Calculated properties

HSE run on (11-20)-oriented Ga3InAsSb3 surface (R3m, #160), 6.5 Å slab finished: conduction band minimum below the vacuum level = 4.41 eV
GGA-PBEsol run on CdZn3Se2Te2 (Cm), (010) surface, 8.4 Å film finished: conduction band minimum below the vacuum level = 3.75 eV
r²SCAN run on GaTaO4 (Pnc2), (110) surface, 8.5 Å film finished: conduction band minimum below the vacuum level = 4.73 eV
GGA-PBEsol run on (11-20)-oriented HfTeH2 surface (R3m, #160), 7.1 Å slab finished: conduction band minimum below the vacuum level = 3.90 eV
GGA-PBEsol run on (100)-oriented NaRbS surface (P4/nmm, #129), 9.3 Å slab finished: conduction band minimum below the vacuum level = 1.59 eV
r²SCAN run on ZnNaKSe2, (001)-oriented film, ca. 8 Å thick, in the ordered crystal's own setting, outermost Se sites occupied by O finished: conduction band minimum below the vacuum level = 1.75 eV
GGA-PBEsol run on (11-20)-oriented HgGe2S2 surface (R-3m, #166), 5.4 Å slab finished: conduction band minimum below the vacuum level = 4.16 eV
DFT-LDA run on PtHf3Se8 (C2/m, #12), two-dimensional (2D) nanosheet, 1-layer-thick film finished: conduction band minimum below the vacuum level = 5.02 eV
GGA-PBEsol run on (010)-oriented AuLiP2 surface (C2/m, #12), 4.8 Å slab finished: conduction band minimum below the vacuum level = 3.60 eV
rev-vdW-DF2 run on TaS2H (R3m, #160), two-dimensional (2D) nanosheet, thickness of 4 layers (remark: doubtful) finished: conduction band minimum below the vacuum level = 4.43 eV
HSE12 run on (010)-oriented Zn3Mg3S5Se surface (Cm, #8), 5.9 Å slab finished: conduction band minimum below the vacuum level = 2.79 eV
optPBE-vdW run on (11-20)-oriented TlY2CsSe4 surface (P-6m2, #187), 6.2 Å slab finished: conduction band minimum below the vacuum level = 2.76 eV
HSE run on EuZnSbF (P4/nmm), (100) surface, 8.5 Å film finished: conduction band minimum below the vacuum level = 2.43 eV
r²SCAN run on (001)-oriented SnY2Te4 surface (C2/m, #12), 20.3 Å slab finished: conduction band minimum below the vacuum level = 4.50 eV
HISS run on (100)-oriented Cu2Ge3O8 surface (C2/m, #12), 9.6 Å slab (remark: not the ground state) finished: conduction band minimum below the vacuum level = 4.17 eV
HISS run on (110)-oriented MgCa2PAs surface (Cmc21, #36), 12.2 Å slab finished: conduction band minimum below the vacuum level = 1.96 eV